- BaAl₂Ge₂O₈ in C2/c, Sb at the Ge position (Sb_Ge), 8f (0.08, 0.37, 0.52): r²SCAN with HSE06 band edges ZPL for capture of a valence-band hole (initial charge state 0) 3.73 eV, Franck-Condon shift dFC for capture of a hole by a center of charge 0 1.93 eV, average phonon energy for hole capture in charge state 0 53 meV, classical nonradiative hole-trapping barrier (defect charge 0 before capture) 0.42 eV, luminescence peak if a centre of charge 0 captures a hole radiatively 1.80 eV, spectral width of the emission at T = 300 K (h⁺ capture, initial q = 0) 0.86 eV